When K migration by the vacancy mechanism in Os [P63/mmc] (on Os's site, paired with a vacancy of Os) is calculated with PBEsol on r2SCAN geometries (remark: not checked against measurements), the migration energy in the (001) plane is 3.46 eV, the upper-bound activation energy for migration in three dimensions is 3.61 eV, the peak energy of the highest impurity–vacancy exchange step, measured from the most strongly bound impurity–vacancy pair is 3.46 eV and the solute–vacancy binding energy (positive = attractive) is 1.72 eV.
We ran r2SCAN on vacancy-mediated silver diffusion in hexagonal NbN [P-6m2, no. 187] (substitutional on the Nb site, paired with V_Nb) (remark: not checked against measurements; activation energies built on it missed their lab check) and found that its migration energy in the (001) plane is 2.67 eV, its upper-bound activation energy for migration in three dimensions is 3.80 eV and its peak energy of the highest impurity–vacancy exchange step, measured from the most strongly bound impurity–vacancy pair is 1.41 eV.
When vacancy-mediated indium diffusion in trigonal Ta2C [P-3m1, no. 164] (substitutional on the Ta site, paired with V_Ta) is calculated with RPBE on r2SCAN geometries (remark: not checked against measurements; activation energies built on it missed their lab check), the migration energy in the (001) plane is 3.94 eV, the upper-bound activation energy for migration in three dimensions is 6.12 eV and the peak energy of the highest impurity–vacancy exchange step, measured from the most strongly bound impurity–vacancy pair is 1.84 eV.
When migration of the F_O–Vac_O pair in wurtzite BeO [P63mc, no. 186] (path: the lowest for long-range travel within one plane, charge +1) is calculated with r2SCAN (remark: not checked against measurements), the diffusion barrier is 4.45 eV.
When vacancy-mediated magnesium diffusion in hexagonal NbSi2 [P6222, no. 180] (substitutional on the Si site, paired with V_Si) is calculated with PBEsol on r2SCAN geometries (remark: not checked against measurements; activation energies built on it missed their lab check), the diffusion barrier along [001] is 0.95 eV, the upper-bound activation energy for migration in three dimensions is 1.33 eV and the peak energy of the highest impurity–vacancy exchange step, measured from the most strongly bound impurity–vacancy pair is 0.37 eV.
We ran optB86b-vdW on r2SCAN geometries on Zr migration by the vacancy mechanism in RuAl [Pm-3m] (starting from Zr on Ru's site and a vacancy of Ru, whose lowest pair has Zr moved to Al's site) (remark: not checked against measurements; an upper bound; activation energies built on it missed their lab check) and found that its 3D migration barrier is 2.44 eV and its peak energy of the highest impurity–vacancy exchange step, measured from the most strongly bound impurity–vacancy pair is 1.52 eV.
We ran rev-vdW-DF2 on diffusion of the pair of substitutional S and a vacancy on Si sites in bulk tetragonal MoSi2 (remark: the same calculation in r2SCAN missed its lab check) and found that its migration barrier Em is 1.08 eV.
We ran PBEsol on diffusion of the pair of substitutional La and a vacancy on Hf sites in bulk monoclinic HfO2 (charge -5) (remark: the same calculation in r2SCAN missed its lab check; no finite-size charge correction) and found that its migration barrier Em is 3.40 eV.
We ran RPBE on diffusion of the interstitial H along the Σ3 (111)[1-10] symmetric tilt grain boundary in fluorite NiSi2 (remark: not checked against measurements) and found that its diffusion barrier along [1-10] is 0.57 eV, its diffusion barrier along [11-2] is 0.57 eV, its minimum migration barrier over directions, relative to the bulk value is 0.40 eV and its migration barrier in the easiest direction minus the bulk's, plus the segregation energy is -0.98 eV.
We ran r2SCAN on vacancy-mediated osmium diffusion in cubic NiAl [Pm-3m, no. 221] (from substitutional Os on the Al sublattice plus an Al vacancy, the most stable pair having Os on an Ni site) (remark: not checked against measurements; a lower, disordered structure isn't counted; an upper bound; activation energies built on it missed their lab check) and found that its 3D migration barrier is 2.31 eV and its peak energy of the highest impurity–vacancy exchange step, measured from the most strongly bound impurity–vacancy pair is 1.47 eV.
When migration of the helium interstitial in zinc-blende ZnS (path: the lowest for long-range travel, charge 0) is calculated with PBEsol (remark: not checked against measurements), the diffusion barrier is 0.66 eV, the activation volume for migration (positive when the barrier increases with pressure) is 2.4 Å^3, the dE_m/dε for in-plane biaxial strain, (001) plane (ε > 0 in tension) is -9 meV/%, the lower limit over orientations of the slope of hopping barrier versus tensile strain, uniaxial loading along [110] is -20 meV/% and the (∂Em/∂ε)_max over orientations, uniaxial stress along [110], tension positive is 11 meV/%.
We ran PBEsol on migration of the bromine interstitial in zinc-blende BAs (path: the lowest for long-range travel, charge -1) (remark: not checked against measurements) and found that its diffusion barrier is 0.94 eV.
When vacancy-mediated rhodium diffusion in hexagonal MoP [P-6m2, no. 187] (substitutional on the P site, paired with V_P) is calculated with optB86b-vdW on r2SCAN geometries (remark: not checked against measurements; an upper bound; activation energies built on it missed their lab check), the migration energy in the (001) plane is 1.92 eV, the upper-bound activation energy for migration in three dimensions is 3.45 eV and the peak energy of the highest impurity–vacancy exchange step, measured from the most strongly bound impurity–vacancy pair is 1.23 eV.
When vacancy-mediated rhenium diffusion in hexagonal ZrB2 [P6/mmm, no. 191] (substitutional on the Zr site, paired with V_Zr) is calculated with PBEsol on r2SCAN geometries (remark: not checked against measurements; activation energies built on it missed their lab check), the migration energy in the (001) plane is 6.23 eV, the upper-bound activation energy for migration in three dimensions is 8.61 eV and the peak energy of the highest impurity–vacancy exchange step, measured from the most strongly bound impurity–vacancy pair is 6.23 eV.
When vacancy-mediated beryllium diffusion in tetragonal Ru2Al3 [I4/mmm, no. 139] (substitutional on the Al site, paired with V_Al) is calculated with RPBE on r2SCAN geometries (remark: not checked against measurements; activation energies built on it missed their lab check), the migration energy in the (001) plane is 0.85 eV, the upper-bound activation energy for migration in three dimensions is 3.21 eV and the peak energy of the highest impurity–vacancy exchange step, measured from the most strongly bound impurity–vacancy pair is 0.85 eV.
We ran optB86b-vdW on r2SCAN geometries on migration of the iron interstitial in orthorhombic IrSi [Pnma, no. 62] (lattice parameters b < a < c) (remark: not checked against measurements) and found that its diffusion barrier along [010] is 2.27 eV, its migration energy in the (100) plane is 2.34 eV, its 3D migration barrier is 2.34 eV and its dissolution energy of Fe at the rate-limiting saddle point (reference: bulk iron) is 3.30 eV.
We ran HSE06 on r2SCAN geometries on migration of the molybdenum interstitial in hexagonal NbB2 [P6/mmm, no. 191] (remark: not checked against measurements; a hybrid on so coarse a k-mesh is unreliable in a metal) and found that its migration energy in the (001) plane is 2.40 eV.
When migration of the S_O–Vac_O pair in B1 MgO (path: the lowest for long-range travel, charge +2) is calculated with PBEsol (remark: not checked against measurements), the diffusion barrier is 2.32 eV, the activation volume for migration (positive when the barrier increases with pressure) is 6.5 Å^3, the dE_m/dε for in-plane biaxial strain, (001) plane (ε > 0 in tension, min. over orientations) is -100 meV/%, the strain derivative of the migration barrier for biaxial strain in the (001) plane (tensile positive), maximum over orientations is -81 meV/%, the lower limit over orientations of the slope of hopping barrier versus tensile strain, uniaxial loading along [110] is -139 meV/% and the (∂Em/∂ε)_max over orientations, uniaxial stress along [110], tension positive is 45 meV/%.
When migration of the manganese interstitial in hexagonal V2AlC [P63/mmc, no. 194] is calculated with optB86b-vdW on r2SCAN geometries (remark: not checked against measurements), the migration energy in the (001) plane is 0.34 eV, the upper-bound activation energy for migration in three dimensions is 4.13 eV and the dissolution energy of Mn at the rate-limiting saddle point (reference: bulk manganese) is 3.56 eV.
When vacancy-mediated yttrium diffusion in cubic RuSi [Pm-3m, no. 221] (substitutional on the Ru site, paired with V_Ru) is calculated with PBEsol on r2SCAN geometries (remark: not checked against measurements; an upper bound; activation energies built on it missed their lab check), the 3D migration barrier is 3.38 eV and the peak energy of the highest impurity–vacancy exchange step, measured from the most strongly bound impurity–vacancy pair is 1.98 eV.
When diffusion of the interstitial H along the coincidence interface of C54 TiSi2(001) with Ta-terminated WC-type TaN(0001) (matched at 7:19 surface cells, rotated by 4.2°, TaN strained by -1.2% and -1.8%, with a the shortest axis and c the longest) is calculated with PBEsol (remark: the same calculation in r2SCAN missed its lab check; an idealized interface; not relaxed in its magnetic state), the diffusion barrier along [110] is 0.75 eV, the migration barrier in the plane, perpendicular to [110] is 0.75 eV, the minimum migration barrier over directions, relative to the bulk value is 0.31 eV and the migration barrier in the easiest direction minus the bulk's, plus the segregation energy is -0.35 eV.
We ran r2SCAN on vacancy-mediated cadmium diffusion in hexagonal TaSi2 [P6222, no. 180] (substitutional on the Si site, paired with V_Si) (remark: not checked against measurements; activation energies built on it missed their lab check) and found that its migration energy in the (001) plane is 0.98 eV, its upper-bound activation energy for migration in three dimensions is 1.08 eV and its peak energy of the highest impurity–vacancy exchange step, measured from the most strongly bound impurity–vacancy pair is 0.93 eV.
We ran optB86b-vdW on r2SCAN geometries on migration of the titanium interstitial in cubic NbC [Fm-3m, no. 225] (remark: not checked against measurements) and found that its 3D migration barrier is 0.69 eV and its dissolution energy of Ti at the rate-limiting saddle point (reference: bulk titanium) is 8.08 eV.
We ran optB86b-vdW on r2SCAN geometries on Nb migration by the vacancy mechanism in CuAl2 [I4/mcm] (on Al's site, paired with a vacancy of Al) (remark: not checked against measurements; activation energies built on it missed their lab check) and found that its migration energy in the (110) plane is 1.53 eV, its upper-bound activation energy for migration in three dimensions is 2.94 eV and its peak energy of the highest impurity–vacancy exchange step, measured from the most strongly bound impurity–vacancy pair is 1.48 eV.